Calculated properties

IrS$_{2}$ (iridium(IV) sulfide) in Pa$\bar{3}$, (001) surface, 5.7 Å thick
functional: GGA-PBE
work function: 5.00 eV

iron nickel boride (FeNiB$_{2}$), (010) slab, ca. 9 Å thick, in the ordered crystal's own setting
functional: GGA-PBE
work function: 5.21 eV

WS$_{2}$ (tungsten disulphide), Cl at the S position (ClS) in a sheet, site fraction 1/24
functional: GGA-PBE
remark: doubtful
work function: 3.97 eV

lanthanum copper germanide (LaCu$_{2}$Ge$_{2}$) in I4/mmm, (100) surface, 8.5 Å thick
functional: GGA-PBE
work function: 3.91 eV

ordered NbAs$_{0.5}$P$_{0.5}$(010) slab in Imm2, 15.3 Å thick
functional: r²SCAN+D3(BJ)-ATM
work function: 4.61 eV

Sb1 Sc1 Se1 Te2, neutral Se antisite on the Sb site (SeSb) in a sheet, 35 atoms per supercell
functional: r2SCAN meta-GGA
remark: doubtful
work function: 5.39 eV

ScVGe4 in F222, (110) surface, 6.6 Å film
functional: GGA-PBE
work function: 4.43 eV

intermetallic Ag$_{2}$InSn, (010) slab, around 10 Å in thickness, indices relative to the ordered structure's axes, outermost In exchanged for Al
functional: r2SCAN meta-GGA
work function: 4.36 eV

Sb2 Se1 Te2, N at the Se position (NSe) (6-fold site) in a sheet, site fraction 1/4
functional: DFT-LDA
remark: doubtful
work function: 5.32 eV

manganese iron germanide (MnFeGe$_{2}$) in P2$_{1}$, (001) surface, 14.1 Å thick
functional: GGA-PBE
work function: 4.42 eV

1T''-niobium ditelluride(010) slab, 3.6 Å thick
functional: GGA-PBEsol
work function: 4.96 eV

VWMoSi6 in Fmm2, (100) surface, 6.7 Å film
functional: GGA-PBE
work function: 4.32 eV

intermetallic NiAg$_{3}$(110) slab in P4/mmm, 6.0 Å thick
functional: GGA-PBE
work function: 4.52 eV

Pt2Mo-type VNi$_{2}$(100) slab in Immm, 6.2 Å thick
functional: r2SCAN meta-GGA
work function: 4.41 eV

beta-tin-type indium(III) antimonide(100) slab in I$\bar{4}$m2, 17.4 Å thick
functional: DFT-LDA
work function: 4.34 eV
measured: InSb (zinc blende, F-43m): work function = 4.77 eV

3R-CaSi2 in R-3m, (10-11) surface, 16.1 Å film
functional: GGA-PBEsol
work function: 3.86 eV